{"compound": "K4CdP2", "space_group": "R-3m, no. 166", "system": "+0.8% axial strain in the [11-20] direction", "method": "HSE06@PBE", "calculated E_gap [eV]": 1.4}
{"compound": "CeLi2P2", "space_group": "P4/nmm", "method": "MACE-MPA-0 (machine-learned potential)", "shear modulus (VRH average) [GPa]": 29.35, "polycrystalline Young's modulus (Hill) [GPa]": 73.90, "elastic tensor component C11 [GPa]": 105.5, "elastic tensor component C12 [GPa]": 11.42, "elastic tensor component C13 [GPa]": 33.65, "elastic tensor component C33 [GPa]": 91.91}
{"compound": "ordered Zn0.25Cd0.75S", "space_group": "Cm, no. 8", "system": "+2% axial strain in the [001] direction", "method": "Stillinger-Weber (force field)", "strain energy per atom [meV per atom]": 2.904, "uniaxial stress (tension positive) [GPa]": 2.004}
{"compound": "ZrTaC2", "space_group": "R-3m, no. 166", "system": "under +4.5% shear between [1-100] and [0001]", "method": "DFT-LDA", "avg. NN distance r_NN [Å]": 2.198, "minimum distance from Ta to its nearest neighbors [Å]": 2.180, "distance from Ta to its farthest first-shell neighbor [Å]": 2.245}
{"compound": "Ag5CuSn2", "space_group": "Pmm2, no. 25", "system": "-0.5% axial strain in the [010] direction", "method": "DFT (PBE)", "density of states within about 0.2 eV of the Fermi energy [states/eV per atom]": 0.290, "strain energy per atom [meV per atom]": 0.105, "uniaxial stress (tension positive) [GPa]": -0.336}
{"compound": "Sr2NiGaF9", "space_group": "P21, no. 4", "method": "PBE+U", "lattice parameter a [Å]": 5.598, "lattice constant b [Å]": 7.494, "lattice constant c [Å]": 8.693, "lattice angle β of the conventional cell [deg]": 92.40}
{"compound": "PtIr2NiSi4", "space_group": "Pm, no. 6", "method": "DFT-LDA", "density of states within about 0.2 eV of the Fermi energy [states/eV per atom]": 0.205}
{"compound": "SiGe", "space_group": "R-3m", "method": "DFT (PBEsol)", "volume per atom [Å³/atom]": 21}
{"compound": "Li4Fe3NiO8", "space_group": "R-3m, no. 166", "system": "-3.6% biaxial strain in (0001), no Poisson relaxation", "method": "DFT (PBEsol)", "density of states within about 0.4 eV of the Fermi energy [states/eV per atom]": 0.592, "spin polarisation near the Fermi level [%]": -55.17, "maximum site-projected spin moment [Bohr magnetons]": 1.060, "mean in-plane stress (negative in compression) [GPa]": -16.72}
{"compound": "Sr4WCr3O12", "space_group": "P4/mmm, no. 123", "method": "DFT (r2SCAN)", "magnetic moment per atom [μB per atom]": 0.1}
{"compound": "WTiSi2", "space_group": "Imm2, no. 44", "system": "-0.5% axial strain in the [001] direction", "method": "DFT (PBE)", "density of states within about 0.2 eV of the Fermi energy [states/eV per atom]": 0.354, "mean Fermi speed [10⁵ m/s]": 5.382}
{"compound": "Cd5S2Se2Te", "space_group": "I-4m2", "system": "-4.5% uniaxial strain along [001], other dimensions held", "method": "r2SCANh", "calculated E_gap [eV]": 1.7}